DFT results

[BEEF-vdW on rescaled rev-vdW-DF2 geometries] subsurface interstitial O under the Si-terminated ZrSi2(021) surface, axes c < a < b, the most weakly bound atom of an adsorbed layer of 4.9 O atoms/nm² (3 per cell), with the others left on the surface, most stable site 2.58 to 5.16 Å deep (remark: the same calculation in rev-vdW-DF2 missed its lab check on pure metals): energy relative to adsorbed O = 1.90 eV
[rev-vdW-DF2] interstitial O beneath the Si-terminated (10-11) surface of hexagonal MoSi2, O adlayer at 5.6 at./nm² (4 at./cell), most weakly held atom buried at its energetically preferred site 2.15–4.3 Å down, rest of the layer still on the surface (remark: this method missed its lab check on pure metals): energy relative to adsorbed O = 3.19 eV
[r²SCAN+rVV10 on rescaled rev-vdW-DF2 geometries] subsurface interstitial O under the Co/Si-terminated CoSi2(110) surface, the most weakly bound atom of an adsorbed layer of 9.9 O atoms/nm² (8 per cell), with the others left on the surface, most stable site 2.15 to 4.3 Å deep (remark: the same calculation in rev-vdW-DF2 missed its lab check on pure metals): energy relative to adsorbed O = 2.72 eV
[RPBE on rescaled rev-vdW-DF2 geometries] O at a subsurface interstitial site of the Si/Ti-terminated TiSi(210) surface, axes b < c < a, the most weakly bound atom of an adsorbed layer of 5.1 O atoms/nm² (5 per cell), with the others left on the surface, most stable site up to 2.15 Å deep (remark: the same calculation in rev-vdW-DF2 missed its lab check on pure metals): energy relative to adsorbed O = 1.42 eV
[RPBE on rescaled rev-vdW-DF2 geometries] subsurface interstitial O under the Cu(100) surface, the most weakly bound atom of an adsorbed layer of 5.1 O atoms/nm² (3 per cell), with the others left on the surface, most stable site up to 2.15 Å deep (remark: the same calculation in rev-vdW-DF2 missed its lab check on pure metals): energy relative to adsorbed O = 1.27 eV
[RPBE on rescaled rev-vdW-DF2 geometries] oxygen interstitial in the subsurface region of Ru(10-10), 10 O adatoms per cell (14.4 nm⁻²), the most weakly bound one moved to its preferred subsurface site no deeper than 2.15 Å while the rest remain adsorbed (remark: the same calculation in rev-vdW-DF2 missed its lab check on pure metals; reference state: metastable, as a structure with a displaced host atom lies lower): energy relative to adsorbed O = 0.03 eV
[BEEF-vdW on rescaled rev-vdW-DF2 geometries] subsurface O_i in PtSi(011) (Si termination), with b < a < c, 5.1 O/nm² adsorbed layer (4 per cell), its most weakly bound atom at the lowest-energy site 2.37–4.73 Å deep, the rest of the layer staying on the surface (remark: the same calculation in rev-vdW-DF2 missed its lab check on pure metals; the layer reconstructs the surface, and other reconstructions may be lower; a host atom moved far off its site): energy relative to adsorbed O = 2.93 eV